First-principles data

TiMoN₂ (space group C2/m), substitutional vanadium on the Mo site (site 3 of 3), substituted fraction x = 1/8
functional: PET-OMat-S (machine-learned potential)
substitution energy: -1.22 eV